Relaxed structures from a DFT study of the reaction Si-N + HCl → Si-Cl + H-N of one molecule with one Si-N bond in amorphous Hf2Si2O5N2

They can include metastable forms, forms that only their symmetry keeps from distorting, and reference structures, such as a clean host or a free molecule. Many lattices were held, and may come from another functional. Learned potentials proposed many of the starting structures, and made any amorphous part.

A cell of the film after the reaction (1 Cl, 1 H, 20 Hf, 20 N, 50 O and 20 Si atoms), relaxed in r2SCAN+rVV10:
112
Lattice="11.173 -0.1768 -0.0694 -0.1798 10.9036 -0.0753 -0.0705 -0.0753 11.4822" pbc="T T T"
Si 7.176 10.181 -0.094
O 7.745 0.848 0.129
O 3.374 8.632 0.271
O 9.684 6.147 0.391
O 4.825 4.96 0.486
N 5.786 7.509 0.589
Hf 9.838 8.267 0.665
O 0.666 4.621 0.884
O 4.153 0.203 1.01
O 10.396 10.152 1.024
N 6.574 3.245 1.078
Hf 3.817 6.672 1.11
Si 7.437 1.863 1.404
O 6.954 9.811 1.537
O 1.399 1.417 1.609
Si 6.744 8.174 1.794
O 0.124 7.627 1.985
O 8.307 7.71 2.003
Si 0.441 0.191 2.113
O 8.915 2.076 2.084
Hf 1.841 3.439 2.226
O 3.124 4.936 2.178
Hf 10.579 5.479 2.259
O 3.631 2.403 2.494
Hf 5 3.965 2.524
O 6.513 1.184 2.575
Hf 3.259 0.448 2.754
O 8.799 5.278 2.846
O 5.756 5.783 2.84
N 3.246 7.577 2.909
N 1.324 10.099 2.894
N 11.016 3.572 3.085
Si 10.014 2.244 3.221
O 10.819 0.761 3.328
N 6.254 8.246 3.45
Hf 1.369 8.037 3.575
N 4.372 10.012 3.692
Hf 6.442 10.571 3.676
Hf 7.41 6.284 3.789
Si 4.536 8.241 3.752
Cl 7.224 3.531 4.304
O 2.026 3.568 4.299
O 4.606 3.983 4.519
N 0.141 6.372 4.499
O 8.364 -0.014 4.607
O 10.735 8.737 4.604
O 9.626 2.329 4.821
N 2.669 0.874 4.926
Hf 0.622 10.68 4.954
O 8.773 6.96 5.229
Hf 0.091 4.233 5.298
Si 2.295 2.426 5.435
Si 10.347 7.35 5.376
O 4.325 7.903 5.355
O 1.979 9.201 5.38
O 5.799 0.75 5.541
Si 9.144 0.944 5.644
Si 5.596 4.505 5.652
Hf 3.78 10.129 5.673
N 6.667 5.84 5.822
O 0.83 2.53 6.139
N 10.475 0.183 6.318
O 3.248 3.034 6.625
O 1.681 5.187 6.573
O 4.346 5.432 6.564
O 8.102 1.571 6.722
Si 6.492 1.503 6.819
O 5.442 9.378 6.826
N 10.121 4.678 6.926
H 4.792 2.912 7.041
N 5.795 3.216 6.995
Hf 5.503 7.302 6.994
Si 3.076 4.58 7.091
Hf 8.393 5.954 7.142
N 10.283 7.419 7.162
O 3.595 0.066 7.587
Hf 0.534 6.176 7.925
O 7.527 7.804 7.881
Si 10.765 0.347 7.972
O 6.148 0.857 8.251
O 7.888 4.005 8.251
O 1.144 0.121 8.392
Si 6.281 4.106 8.503
O 6.13 5.745 8.483
O 1.883 7.516 8.493
O 10.564 1.789 8.628
Hf 4.985 10.09 8.628
O 3.195 4.533 8.69
O 9.597 10.233 8.659
Hf 9.931 3.569 8.76
Si 2.638 0.426 8.876
O 4.933 7.944 8.884
Hf 9.331 8.355 8.859
O 3.097 1.914 9.293
O 8.922 6.214 9.366
N 0.371 4.922 9.538
Si 3.581 3.379 9.785
N 5.364 3.507 9.846
N 3.038 10.148 9.866
Hf 6.413 7.414 10.185
O 10.9 8.147 10.345
Hf 1.803 8.172 10.299
O 9.14 3.755 10.609
N 5.619 9.854 10.609
Si 8.783 5.297 10.741
N 8.072 8.762 10.743
Si 1.365 4.94 10.938
O 7.125 5.372 10.931
O 2.528 3.692 10.997
N 2.18 6.398 11.202
Si 6.021 4.146 11.329
Si 4.017 9.945 11.276

A cell of the film with the gas or its products, at a minimum along the reaction's path (1 Cl, 1 H, 20 Hf, 20 N, 50 O and 20 Si atoms), relaxed in r2SCAN+rVV10:
112
Lattice="11.4538 0.45 -0.1206 0.4542 11.0337 -0.2322 -0.1188 -0.2239 11.1051" pbc="T T T"
N 7.344 9.674 -0.267
O 4.252 10.007 -0.207
N 7.674 6.571 -0.052
O 1.893 6.798 -0.143
O 10.366 7.316 -0.125
Si 10.495 0.808 0
N 4.531 7.041 0.214
Cl 7.629 1.338 0.455
Si 7.629 4.948 0.534
Hf 3.035 8.408 0.629
Hf 2.364 0.891 0.807
Hf 10.941 3.927 0.831
Si 6.101 6.832 0.834
O 0.407 0.051 0.952
O 9.998 2.017 0.991
O 0.683 8.599 0.986
O 4.3 1.368 1.206
O 2.966 4.305 1.321
O 8.83 4.263 1.367
Si 7.304 9.388 1.41
N 6.274 5.24 1.504
O 0.204 5.114 1.614
O 6.547 8.025 1.848
O 6.251 10.594 1.781
Hf 11.279 7.444 1.857
N 2.821 10.244 1.862
O 8.734 9.509 2.111
O 6.594 2.737 2.339
O 1.768 2.217 2.527
Hf 8.624 2.373 2.627
Hf 0.793 9.995 2.575
Si 2.782 3.568 2.731
O 1.693 7.123 2.773
O 10.563 3.598 2.985
Hf 5.473 1.224 3.066
O 4.188 8.456 3.076
O 10.961 9.123 3.242
O 4.246 3.068 3.288
Hf 6.005 4.351 3.348
Si 3.606 9.986 3.311
N 10.49 0.876 3.541
O 7.638 0.859 3.663
O 4.781 5.868 3.808
O 10.874 6.552 3.858
Hf 9.355 10.282 3.871
Hf 0.265 1.933 4.149
N 8.069 3.928 4.087
N 2.05 4.395 4.059
N 4.13 0.133 4.28
Si 4.478 7.363 4.304
Hf 9.82 4.919 4.438
N 2.177 10.033 4.386
Hf 1.432 6.359 4.533
O 8.176 8.971 4.771
O 5.981 2.829 5.128
O 5.791 7.866 5.055
N 3.081 7.446 5.264
O 1.961 2.207 5.591
N 10.645 3.356 5.571
Si 2.385 3.831 5.607
Si 2.293 8.878 5.708
Si 6.977 8.64 5.783
Hf 3.033 0.443 5.936
O 0.808 8.108 5.971
O 10.255 10.258 5.952
Hf 7.906 3.16 6.132
O 8.701 5.365 6.128
O 3.848 3.955 6.261
O 6.396 10.022 6.371
Si 5.087 2.975 6.486
O 1.575 5.018 6.455
O 7.928 1.191 6.592
O 10.026 7.552 6.675
Si 10.889 8.916 6.691
O 4.511 1.484 6.886
N 2.932 9.885 6.901
O 7.46 7.614 6.967
Si 8.741 6.648 7.16
Si 10.83 3.447 7.253
N 6.288 3.4 7.59
Hf 6.256 0.459 7.825
O 11.182 4.907 7.829
Hf 9.489 0.52 7.881
N 9.268 3.069 7.881
O 0.572 2.046 7.988
Si 1.138 5.241 8.088
O 11.106 9.604 8.154
O 0.731 6.745 8.444
N 8.393 10.847 8.636
N 8.771 5.881 8.687
O 5.373 10.448 8.774
Hf 3.39 9.947 8.913
Si 8.956 4.227 9.1
O 2.224 4.612 9.056
Si 5.936 3.303 9.28
O 9.02 8.312 9.291
N 10.689 1.095 9.541
Si 0.73 1.46 9.538
O 5.694 1.703 9.555
N 2.189 0.636 9.758
O 4.813 4.233 9.882
O 2.047 8.821 9.911
Si 8.593 9.765 9.925
Hf 0.259 7.891 10.005
N 7.505 3.706 10.091
Si 8.844 6.887 10.093
O 10.086 4.253 10.226
H 7.794 2.769 10.45
O 10.028 10.164 10.734
Hf 5.764 11.012 10.733
Hf 3.216 5.131 10.782
O 0.876 2.335 10.965

A cell of the film after the reaction (1 Cl, 1 H, 20 Hf, 20 N, 50 O and 20 Si atoms), relaxed in r2SCAN+rVV10:
112
Lattice="11.4538 0.45 -0.1206 0.4542 11.0337 -0.2322 -0.1188 -0.2239 11.1051" pbc="T T T"
O 10.275 7.327 -0.18
N 7.324 10.014 -0.243
O 4.165 10.18 -0.183
O 1.81 6.587 -0.133
Si 10.306 0.888 0.038
N 8.977 4.543 -0.004
N 7.609 6.954 -0.039
H 8.396 3.703 0.093
N 4.435 6.872 0.308
Hf 2.287 0.71 0.749
Hf 11.049 3.922 0.679
Si 6.048 6.899 0.832
O 9.542 2.025 0.966
Si 8.167 5.722 1.041
Hf 2.818 8.033 0.97
O 0.491 8.497 1.006
O 0.179 0.141 1.063
O 4.123 1.425 1.219
O 3.019 4.188 1.272
Si 7.26 9.519 1.38
O 0.272 5.058 1.569
N 6.6 5.429 1.635
O 6.342 8.231 1.742
N 2.659 10.069 1.832
O 6.219 10.748 1.751
Hf 11.046 7.315 1.909
O 6.705 2.557 2.21
O 8.659 9.54 2.15
O 9.203 6.131 2.259
O 1.731 2.133 2.528
O 1.717 7.086 2.647
Hf 0.661 9.943 2.558
Si 2.811 3.423 2.665
O 10.42 3.596 2.841
Hf 8.614 2.174 2.86
O 4.104 8.346 3.019
Hf 5.457 1.205 3.212
Hf 6.066 4.272 3.215
O 4.301 3.006 3.254
O 10.89 9.049 3.276
Si 3.498 9.886 3.271
N 10.406 0.872 3.58
O 7.546 0.706 3.766
O 4.806 5.765 3.778
N 7.993 3.865 4.043
N 2.123 4.295 3.984
O 11.052 6.524 3.992
Hf 9.327 10.18 3.98
N 4.468 11.075 3.987
Hf 0.161 2.002 4.101
Hf 9.685 5.052 4.231
Si 4.514 7.272 4.259
Hf 1.562 6.259 4.438
N 2.106 9.913 4.382
O 8.323 8.671 4.757
O 5.847 7.806 4.942
O 6.041 2.621 5.088
N 3.144 7.382 5.244
N 10.515 3.401 5.483
Si 2.45 3.744 5.539
O 1.868 2.168 5.551
Si 7.057 8.489 5.718
Si 2.3 8.769 5.715
Hf 2.841 0.341 5.864
O 0.841 8.005 5.994
O 10.292 10.165 6.027
O 8.693 5.399 6.057
Hf 7.985 3.208 6.208
O 3.916 3.736 6.197
O 6.58 9.96 6.177
O 8.451 1.331 6.306
Si 5.117 2.706 6.415
O 1.78 5.011 6.369
O 4.461 1.23 6.714
O 10.048 7.535 6.763
Si 10.964 8.852 6.767
N 2.93 9.789 6.901
O 7.437 7.517 6.978
Si 10.788 3.498 7.17
Si 8.776 6.611 7.166
O 11.248 5.005 7.504
N 6.245 2.995 7.646
Hf 9.492 0.557 7.849
Hf 5.961 0.173 7.862
O 0.476 2.019 7.938
N 9.275 3.28 8.005
Si 1.237 5.2 7.969
O 11.204 9.526 8.241
O 0.905 6.703 8.403
N 8.291 10.966 8.512
N 8.858 5.943 8.751
O 5.34 10.063 8.754
O 2.277 4.495 8.948
Hf 3.281 9.753 8.965
O 8.857 8.464 9.217
Si 5.619 2.921 9.251
Si 9.439 4.432 9.315
O 4.887 1.464 9.357
Si 0.656 1.431 9.506
N 10.561 1.207 9.602
N 2.003 0.435 9.668
Si 8.497 9.926 9.84
O 4.885 4.156 9.889
O 10.953 4.349 9.881
Si 8.746 7.078 10.032
Hf 0.325 7.732 10.016
O 2.074 8.672 10.156
Cl 7.069 2.189 10.583
Hf 3.198 4.985 10.717
O 9.833 10.298 10.739
Hf 5.14 0.081 11.005
O 0.986 2.188 10.996
